At the HSE06 level, nickel at an interstitial site (Ni(i)) in alpha-Al2O3 (total magnetic moment 1 μB for q = +1 and 0 μB for q = 0) (remark: one vibration describes it poorly; such values missed their lab check) shows a Huang Rhys factor (charge +1, from the geometry of charge 0) of 77, an effective phonon energy (charge +1, along the +1/0 configuration coordinate) of 26 meV, a Huang Rhys factor (charge 0, from the geometry of charge +1) of 60, an effective phonon energy (charge 0, along the +1/0 configuration coordinate) of 29 meV and an emission width at 0 K (hole capture at charge 0) of 0.58 eV.

According to HISS, the magnesium-hafnium pair (Mg(Si)–Hf(Si)) in β-Si3N4 (#176) (total magnetic moment 0 μB for q = 0 and 1 μB for q = -1) (remark: a lower electronic state was found; one vibration describes it poorly; such values missed their lab check) has a Huang Rhys factor (charge 0, from the geometry of charge -1) of 21, an effective phonon energy (charge 0, along the 0/-1 configuration coordinate) of 91 meV, a Huang Rhys factor (charge -1, from the geometry of charge 0) of 100, an effective phonon energy (charge -1, along the 0/-1 configuration coordinate) of 36 meV and an emission width at 0 K (electron capture at charge 0) of 0.59 eV.

At the r2SCAN level, the scandium-fluorine pair (Sc(Ga)–F(N)) in wurtzite GaN (#186) (total magnetic moment 0 μB for q = +2 and 1 μB for q = +1) (remark: one charge is never the lowest (negative U); one vibration describes it poorly; such values missed their lab check) shows a Huang Rhys factor (charge +2, from the geometry of charge +1) of 46, an effective phonon energy (charge +2, along the +2/+1 configuration coordinate) of 29 meV, an effective phonon energy (charge +1, along the +2/+1 configuration coordinate) of 29 meV and an emission width at 0 K (hole capture at charge +1) of 0.47 eV.